Simulation summary

Formula & Symmetry & Functional & Enthalpy of formation [eV atom⁻¹] \\
\hline
triclinic Hg2CdO2(SeO4) & P-1, triclinic & r2SCAN & -0.78 \\
Fr2PoO3 & P-3 & r2SCAN+rVV10 & -1.41 \\
orthorhombic LaScSi4 & Pbam, orthorhombic & r2SCAN & -0.56 \\
monoclinic Zr2Se3 & P2_1/m, monoclinic & r2SCAN & -1.56 \\
C7H14CdN2O11P2 & P-1 & r2SCAN+rVV10 & -0.93 \\
monoclinic KTlMn2Br6 & C2/c, monoclinic & r2SCAN+U+rVV10 & -1.27 \\
monoclinic Na2InAcF8 & P2/m, monoclinic & r2SCAN & -3.41 \\
Sc3Ag9Zn2 & Immm & r2SCAN & -0.09 \\
triclinic ordered Rb0.5Li0.5CoBr4 & P-1, triclinic & r2SCAN+U+rVV10 & -0.85 \\
trigonal W2MoTe2Se2S2 & P3m1, trigonal & r2SCAN+rVV10 & -0.54 \\
orthorhombic Zr2CuAu & Pmma, orthorhombic & r2SCAN & -0.34 \\
monoclinic CaCu2 & C2/m, monoclinic & r2SCAN & -0.08 \\
monoclinic MnS6Br2 & C2/m, monoclinic & r2SCAN+rVV10 & -0.36 \\
tetragonal SrY2Sn2 & P4/mbm, tetragonal & r2SCAN & -0.65 \\
Fr2PCl7 & Fm-3m & r2SCAN+rVV10 & -1.40 \\
rhombohedral CaTi4Te8 & R-3m, rhombohedral & r2SCAN+rVV10 & -0.96 \\